Within r²SCAN, a free-standing 1.88 nm thick (101) film of tetragonal Al-Hf compound Al₃Hf [I4/mmm, tetragonal] (D022 structure, 21 atomic layers, both faces Al-terminated and cut 0.90 Å above the next Al layer, 300 K, current along [010]) (remark: not checked against measurements; partly reconstructed from the ideal cut) is found to have a ballistic conductance per width of 9.76 G₀/nm, a ballistic conductance per cross-sectional area of 0.402 ×10¹⁵ S/m², a ratio to the bulk's ballistic conductance per area of 0.771 and a ratio to the bulk's conductivity (at the same constant relaxation time) of 0.647.
Within HISS, the C interstitial (Cᵢ) in zinc-blende GaAs [F4̄3m, cubic] (net spin 1 μB at charge +1 and 2 μB at charge 0, in a metastable form at charge +1) (remark: the spin is unsure) is found to have a mass-weighted displacement ΔQ between the charge states (+1/0) of 1.60 amu^½ Å and a largest displacement of an atom between the charge states (+1/0) of 0.07 Å.
the second transition state in the aqueous cleavage of the W-N bond of WO2(OH)-NHWO2OH (a cluster model of the oxidised surface of a nitride of W) by H2O2 (keeping its O-O bond) (3 further explicit waters, etchant at 1 mol/L, a path on which the metal first binds the new group; at this point: W-N breaks) was studied in B3LYP-D4/C-PCM, where its W-N distance (bond to the leaving group) equals 3.210 Å and its magnitude of the imaginary frequency equals 70 cm-1.
Within PBEsol on HSE06 geometries, a pair made of a Be atom occupying a Ga lattice site and a Li atom occupying a Ga lattice site (Be_Ga–Li_Ga) in β-Ga₂O₃ (charge 0, spin 1/2, on the Ga site with 4 O at a mean 1.84 Å and the Ga site with 4 O at a mean 1.84 Å, about C1 symmetry, nucleus: Li with 4 O at 1.85 to 2.10 Å, part of the defect, 1.93 Å from the atom with the most spin) is found to have an isotropic ⁷Li hyperfine coupling a of -2.38 MHz, an axial ⁷Li hyperfine coupling b (A∥ = a + 2b) of 1.94 MHz, a quadrupole coupling eQVzz/h of ⁷Li of 0.24 MHz and a net spin on the atom (in its Voronoi cell) of -0.002 electrons.
an AB-type thermal ALD process for TiSi₂ on Si/Ti-terminated C54-TiSi₂(131) (axes a < b < c) (A = Ti(N(CH₃)₂)4, B = SiH₂I₂) (doses: 10 Pa for 2 s then 100 Pa for 10 s, with 5 s purges) was studied in a mean-field microkinetic model on r2SCAN+rVV10//rev-vdW-DF2 (worse than guessing on published processes) (remark: this model missed its lab check; the model has no sink for the precursor's carbon, so any that stays limits growth; saturation is unsure, as dense layers rebuild the surface; no growth of TiSi2, with solid SiC favoured; that may be false, as this functional puts deposition too far uphill), where its net Si growth per cycle (100 °C) equals 0.00 atoms/nm² and its net Ti growth per cycle (100 °C) equals 0.00 atoms/nm².
the reaction Ir(C2H4)2(Cp)* → Ir(C2H4)(Cp)* + C2H4* on Ir(100) was studied in RPBE//rev-vdW-DF2, where its activation barrier from the adsorbed reactant equals 1.37 eV and its energy of the transition state relative to the gas-phase reactant equals 1.46 eV.
the gas-phase abstraction Rh(EtCp)(CO)2 + O → Rh(cyclo[C(CHCH3)CHCHCHCH])(CO)2 + OH was studied in ωB97M-V//ωB97X-D3(BJ), where its Eckart tunneling factor at the highest transition state (100 °C) equals 1, its Eckart tunneling factor at the highest transition state (200 °C) equals 1, its Eckart tunneling factor at the highest transition state (300 °C) equals 1 and its Eckart tunneling factor at the highest transition state (400 °C) equals 1.
Be on B's site next to C on N's site in h-BN [P63/mmc] (at the measured lattice, charge 0, spin 1, about C2v symmetry, nucleus: Be with 2 N at 1.51 Å and 1 C at 1.76 Å, part of the defect, 1.76 Å from the atom with the most spin) was studied in DD-PBE0 on HSE06 geometries (remark: the ground state is unsure), where its isotropic ⁹Be hyperfine coupling a equals -5.61 MHz, its axial ⁹Be hyperfine coupling b (A∥ = a + 2b) equals -3.07 MHz, its quadrupole coupling eQVzz/h of ⁹Be equals -2.72 MHz and its net spin on the atom (in its Voronoi cell) equals 0.180 electrons.